Calculated properties

La3Pt2CuIn3 in P-62m; DFT (r2SCAN); plasma frequency along the a axis: 2.5 eV; c-axis plasma frequency: 4.9 eV
Ba3Al2S6 in C2/c; r2SCAN+rVV10 (remark: without LO-TO splitting); maximum zone-center phonon frequency (no LO-TO splitting): 485 cm⁻¹
C6H3Li2N3O7 in P21, free carriers (electrons); HSE06 + spin-orbit coupling; Seebeck coefficient at 600 K and a carrier concentration of 1e+18 cm⁻³: -744 uV/K; Seebeck coefficient at 600 K and a carrier concentration of 1e+19 cm⁻³: -545 uV/K; Seebeck coefficient at 600 K and a carrier concentration of 1e+20 cm⁻³: -347 uV/K; Seebeck coefficient at 600 K and a carrier concentration of 1e+21 cm⁻³: -152 uV/K
AuTaS2 in P-6m2; DFT (r2SCAN); Δa/a0 in percent at a ΔV/V0 of 1%: 0.46; relative change in cell parameter c (%) for a relative volume change of 1%: 0.09
strontium pyroborate (Sr2B2O5) in P21/c; DFT (r2SCAN); root mean square displacement (RMSD) of O along the crystallographic a axis at 298 K: 0.116 angstrom; root-mean-square displacement of oxygen atoms along b at 298 K: 0.090 angstrom; root-mean-square displacement of oxygen along the c axis at 298 K: 0.104 angstrom
Cu2Al2Se3S in C2; DFT (r2SCAN); one-dimensional rms displacement of Cu atoms at 298 K: 0.128 angstrom; one-dimensional rms displacement of Al atoms at 298 K: 0.095 angstrom; one-dimensional rms displacement of Se atoms at 298 K: 0.094 angstrom; one-dimensional rms displacement of S atoms at 298 K: 0.094 angstrom
magnesium zirconate (MgZrO3) in R3c, holes in the valence band; HSE06 + spin-orbit coupling; (S²σ/τ)_max at room temperature: 36 ×10¹⁰ W/(m K² s); (S²σ/τ)_max at T = 600 K: 38 ×10¹⁰ W/(m K² s); (S²σ/τ)_max at T = 900 K: 36 ×10¹⁰ W/(m K² s)
MgAuO2 in Cmmm; r2SCAN + spin-orbit coupling (remark: The undoped crystal's own electrons and holes change the coefficient by 10 μV/K or more up to 10²⁰ per cm³ at 300 K, up to 10²⁰ at 600 K and up to 10²¹ at 900 K, and the second set's often at heavier doping and lower temperature too. Those values, of which some even have their sign reversed, hang on the overlap, and on giving electrons and holes the same relaxation time. r2SCAN can close a real gap. HSE06 gives these bands a gap of 0.37 eV); undoped thermopower S at room temperature with relaxation time inversely proportional to the DOS: 83 uV/K; undoped thermopower S at 600 K with relaxation time inversely proportional to the DOS: 49 uV/K; undoped thermopower S at 900 K with relaxation time inversely proportional to the DOS: 39 uV/K
erbium oxyselenide (Er2O2Se) in P-3m1, at 600 K; DFT (r2SCAN); single-grain lattice thermal conductivity κl (a axis, 100 nm grain): 6.2 W/m·K; phonon thermal conductivity in the b direction inside one 100 nm grain: 6.2 W/m·K; lattice thermal conductivity along the c axis within a single 100 nm grain: 3.6 W/m·K
wurtzite InN in P63mc; DFT (r2SCAN); mean on-site force constant Φii of In: 232 N/m; mean on-site force constant Φii of N: 222 N/m
dicalcium aluminate (Ca2Al2O5) in Fmmm; DFT (r2SCAN); static εr: 11
FeAsTe in P21/c; DFT (r2SCAN) (remark: without LO-TO splitting); maximum zone-center phonon frequency (no LO-TO splitting): 324 cm⁻¹